compound  symmetry  system  method  remark  result
gaseous BiBr3  -  name: bismuth tribromide  G0W0@ωB97X-D3(BJ)//ωB97X-D3(BJ)  not checked against measurements  binding energy of occupied level 2, counted from the highest, with levels of like energy grouped 10.6 eV; binding energy of occupied level 3, counted from the highest, with levels of like energy grouped 11.1 eV; binding energy of occupied level 4, counted from the highest, with levels of like energy grouped 12.1 eV; binding energy of occupied level 5, counted from the highest, with levels of like energy grouped 12.8 eV; binding energy of occupied level 6, counted from the highest, with levels of like energy grouped 19.2 eV; binding energy of occupied level 7, counted from the highest, with levels of like energy grouped 23.9 eV
bare (10-10) surface of GaN  -  ordered monolayer of the phosphonic acid C10H6F17O3P (R-PO(OH)2 → RPO3H* + H*, R = 1H,1H,2H,2H-perfluorodecyl, H* on a surface anion), 3.04 molecules per nm², 1 per cell  r²SCAN+rVV10 on rev-vdW-DF2 geometries  this kind of calculation missed its lab check; such changes were mostly too negative; protons moved, so the layer isn't quite the equation's product  Φ_coated − Φ_uncoated (step in E_vac at zero band bending) 2.46 eV
unbroken Si-O bond near the Si4O5N2-on-Si(001) interface  -  1.4 Å into the amorphous Si4O5N2 from interface 1, total charge 0, reaction: among the atoms of Si-O + HF, a step that breaks F-H and forms Si-F and O-H  HISS  one path at one site in one model; a more direct path may be much lower; not checked against measurements  ETS − E(site⁰) − E(HF, gas) 1.57 eV
alpha-quartz GeO2  #152  Al-on-Ge substitution adjacent to a Si-on-Ge substitution (Al_{Ge}–Si_{Ge}), charge +1, spin 1, about C1 symmetry, nucleus: Al with 4 O at 1.68 to 1.84 Å, part of the defect, 1.84 Å from the atom with the most spin  hybrid DFT (HSE06)  the isotropic part lacks core polarization  ²⁷Al Fermi contact coupling A_iso -24.2 MHz; ²⁷Al dipolar hyperfine coupling b (A∥ = a_iso + 2b) -0.77 MHz
(Mg, Ti) co-doped layered hexagonal AlN with 16.7% Mg and 16.7% Ti on the cation sites, layers held flat  -  clamped to the wurtzite phase's (0001) plane at 0% biaxial strain, one quasi-random Al32Mg8Ti8N48 cell  r²SCAN+rVV10  not checked against measurements  a lattice parameter 3.186 Å; unit-cell edge c 4.406 Å
h-BN  P63/mmc  Mg on B's site, at the measured lattice, charge +1, spin 1, about C3v symmetry  DD-PBE0 on HSE06 geometries  -  total boron spin population 0.05 electrons; total magnesium spin population 0.00 electrons; total nitrogen spin population 1.95 electrons
bare wurtzite ZnO(10-10)  -  C atom (bonded to 3 H and C) of intact adsorbed EtOH, coverage 0.75 per nm²  HSE06 ΔSCF on r²SCAN+rVV10 geometries  not checked against measurements  C 1s CLS vs. C bonded to 3 H and C in gas-phase ethanol -0.44 eV
H/Si(110)  -  reaction Si3H8(g) + H* → SiH3* + Si2H6(g) (exchange with a surface group; the molecule's Si atom gives one of its own H atoms to the leaving group, and takes the surface's) at a surface Si atom, 1.25 nm² cell  ωB97M-V//r²SCAN+rVV10 with a CCSD(T) cluster correction  not checked against measurements  reaction barrier, largest energy increase from a minimum to a saddle 1.94 eV; E_rev‡, largest minimum-to-saddle rise 1.96 eV
clean Ni(111)  -  C atom (in C2H5Zn; bonded to 2 H, C and Zn) of the adsorbed product of the step ZnEt2 → ZnEt* + Et*, coverage 1.20 per nm²  r²SCAN ΔSCF on r²SCAN+rVV10 geometries  its lab check passed, but had no case like this; the product may have lower forms  C 1s BE (vs. EF, one-point calibration to experiment) 283.13 eV
CaO  #225  in shear on (111) along [11-2], other stresses relaxed  DFT (r2SCAN)  -  length of the most stretched Ca–O bond at 0% shear strain 2.396 Å; length of the most stretched Ca–O bond at 1.4% shear strain 2.404 Å; length of the most stretched Ca–O bond at 3.5% shear strain 2.416 Å; length of the most stretched Ca–O bond at 7% shear strain 2.440 Å; length of the most stretched Ca–O bond at 10.5% shear strain 2.465 Å; length of the most stretched Ca–O bond at 14% shear strain 2.494 Å
β-Si3N4(10-10) with NH2 and NH coverages of 4.5 and 4.5 nm⁻²  -  band of the Si-N stretch of NH2 bonded to Si (mixed with the antisymmetric Si-N stretch of NH bonded to two Si; 4 modes per cell) at the reacting site before the step N-H* + Hf(NMe2)4 → N-Hf(NMe2)3* + HNMe2, 1.3 nm² cell  r²SCAN+rVV10  -  average length of the stretching bonds 1.729 Å; longitudinal interatomic force constant (Cartesian IFC) of the bond 19.7 eV/Å²; contrib. of named motion to band 73 %
Pt at the Σ13 (431)[-111] symmetric tilt grain boundary in bcc Mo  -  substituting for Mo 3.5 Å from the boundary plane, one solute atom per 1.01 nm²  DFT (r2SCAN)  this method missed its lab check  segregation energy from substitutional solution in bulk molybdenum (negative when the solute is bound) -0.26 eV
HfO2 (amorphous, 6.7 surface OH per nm²)  -  surface Hf atom (bonded to 6 O, and to N of the adsorbate; 1.5 Å below the adsorbate-free surface's top heavy atom) beside reacted Al(NMe2)3 (turned into C6H19AlN3 (with H from the slab, on Hf and O)), coverage 0.84 per nm²  HSE06 ΔSCF on r²SCAN+rVV10 geometries  its lab check passed, but had no case like this; one small patch, and a learned potential made the glass; its calibration, in a metal, may not carry over; other products may be lower; less sure for a transition metal in a compound  Hf 4f7/2 binding energy (referenced to the vacuum level of the adsorbate-free surface, calibrated to one measured line) 21.12 eV
Cu  #225  ordered alloy with Au substituting for 1 of 16 Cu atoms, neutral Cu15Au cell of symmetry Im-3m, in tension along [110], other stresses relaxed  DFT (r2SCAN)  -  elastic strain energy per atom under a tensile strain of 1% 0.5 meV/atom; elastic strain energy per atom under a tensile strain of 2.5% 2.9 meV/atom; elastic strain energy per atom under a tensile strain of 5% 9.7 meV/atom; elastic strain energy per atom under a tensile strain of 6.2% 13.8 meV/atom; elastic strain energy per atom under a tensile strain of 7.5% 18.0 meV/atom; elastic strain energy per atom under a tensile strain of 8.8% 22.2 meV/atom
amorphous In-Ga-Zn-O (In:Ga:Zn = 1:3:2)  -  O atom (neighbours Ga at 1.81 Å (which has 4 O), Zn at 1.95 Å (4 O), In at 2.11 Å (5 O)), defect-free, quenched sample 7, 1 eV broadening, energy scale calibrated to ZnO's measured peak  r²SCAN with a full core hole  not checked against measurements; a learned potential made the glass  O K-edge XAS peak cross-section (1st of 4 peaks) 1.11 Mb; oxygen K-edge photoabsorption cross section at peak 2 of 4 0.68 Mb; O K-edge absorption cross section at the 3rd of 4 peaks 0.63 Mb; O K-edge absorption cross section at the 4th of 4 peaks 0.37 Mb
Ga_Si near the Si3N4/Al0.25Ga0.75N heterointerface on the polar faces  -  5.0 Å into the amorphous Si3N4 from interface 2, the N face, (000-1), of Al0.25Ga0.75N against Si3N4, at a site bonded to 4 N  DFT (r2SCAN)  one site in one model; the same calculation in HSE06 missed its lab check  (0/-1) charge transition level above the VBM of Al0.25Ga0.75N 1.82 eV
atom of chlorine in place of silicon at the coincidence boundary between Si-terminated (111) NiSi2 and Ta-terminated (0001) TaN of the WC structure type  -  one solute atom per 0.88 nm², matched at 7:12 surface cells, rotated by 10.9°, TaN strained by -1% and -1%  DFT (r2SCAN)  not checked against measurements; an idealized interface, with no sites tried inside the TaN  min E_seg vs. substitutional solute in bulk NiSi2 (E_seg < 0: segregation favored) -1.11 eV
amorphous InGaO_x (In/Ga = 2/1)  -  In atom (bonded to 6 O; 3.07 Å from the defect) at an O vacancy holding two H (charge 0; as two H on metals; the missing O was bonded to 1 In and 2 Ga; nearest metals Ga at 1.9 Å, Ga at 2.0 Å, In at 2.5 Å, In at 3.1 Å and In at 3.3 Å)  DFT (r2SCAN)  such values missed their lab check, which had only other elements; a learned potential made the glass  C_Q(¹¹⁵In) -164 MHz; EFG asymmetry parameter η 0.17
melt-quenched amorphous InGaZnO4 (quench rate 3 K/ps)  -  Ga atom (neighbours O at 1.85, 1.88, 1.92, 1.94 and 2.23 Å; nearest metal Zn at 2.91 Å; 2.34 Å from the defect) at an O vacancy (charge +2; the missing O was bonded to 2 In and 1 Ga; nearest metals Ga at 2.3 Å, In at 2.5 Å, Zn at 2.6 Å, In at 2.9 Å and Zn at 3.2 Å)  HSE06 ΔSCF on r²SCAN geometries  not checked against measurements; a learned potential made the glass; includes a lasting rearrangement of the glass; without the cell's charged background, about 0.2 eV higher per unit of positive charge  ΔBE(Ga 2p) relative to the Ga mean in the defect-free film 0.38 eV
Cl at an interstitial site in a-In2O3  -  -  DD-PBE0  a learned potential made the glass; not checked against measurements; a lower hop is often missed; one hop doesn't show how mobile it is  σ_site of the lowest single-jump barrier for Cl migration, charge -1 0.58 eV
the reaction CH3OH* → CH2OH* + H* on Ir(211) precovered with 1.6 (Cp) per nm²  -  1.82 nm² cell  r²SCAN+rVV10//rev-vdW-DF2  not checked against measurements  ΔE of reaction with adsorbates at infinite separation -0.87 eV
beta-Ga2O3  #12  Ca-on-Ga substitution adjacent to an O vacancy (Ca_{Ga}–V_{O}), charge -1, on the O site with 3 Ga at 1.84 to 1.94 Å and the Ga site with 6 O at 1.94 to 2.07 Å, atom: Ga with 3 O at 1.87 to 1.91 Å and 1 Ga at 2.53 Å, 1.6 Å from the defect  DFT (r2SCAN)  the vacancy's electrons may be shared out unevenly  ground-state partial charge on gallium from Bader analysis 1.28 e; Bader charge difference Δq of Ga (defective minus pristine crystal) -0.63 e
clean Al(111)  -  C atom (bonded to 3 H and N; one of 8 alike) of intact adsorbed Zr(NMe2)4, coverage 0.91 per nm²  r²SCAN on r²SCAN+rVV10 geometries  -  Bader effective charge of carbon in the ground state 0.31 e; final-state Bader charge of C, including the core-hole charge -0.80 e; adsorbate's uptake of Bader electrons in response to core ionisation (overstates the charge transfer) 0.53; full span of initial-state C 1s XPS shifts within the set of like atoms (highest − lowest) 0.36 eV
polar orthorhombic (Pca21) HfO2 with Al on 12.5% of the cation sites and W on 6.25% of the cation sites  -  stress-free, one quasi-random Hf26Al4W2O64 cell, lowest unconstrained path found for polarization reversal in 32 formula units  r²SCAN+rVV10  not checked against measurements; the path passes a structure below both polar states; its saddle is one of uniform reversal  transition-state energy for polarization switching, relative to the initial polar state 4.0 meV per formula unit